Computed values

crystal	space group	system	functional	calculated electronic band gap [eV]
Cl1 O3 Tl1	No. 160	(11-20) facet, thickness t = 11.9 Å	HSEsol	5.5
intermetallic Ca3RhSn3	No. 12	(001) facet, thickness t = 14.2 Å	rVV10	0.0
intermetallic Ru4RhAl5	-	(110)-oriented slab, approximately 9 Å thick, {310} in cubic notation, with indium replacing the outermost aluminum	GGA-PBEsol	0.0
Au3 Ba2 Ga3 Sr1 Zn6	No. 42	-	HSE	0.0
BaIr4Ge6	I-42m	-	r²SCAN	0.0
intermetallic BaSr4Zn	No. 123	-	r2SCAN+SOC	0.0
lithium barium ruthenium oxide (LiBa2RuO6)	No. 225	-	HSE	0.0
Al2 Ga3 In1 N4 P2	No. 5	-	HSE	0.6